Computed values

Indium-site cadmium in InSb-I was studied in DD-RSH-CAM, where its nearest-neighbor Cd-Sb distance (charge state -1) equals 2.79 Å and its Cd displacement from the ideal lattice site, charge state -1 equals 0.02 Å.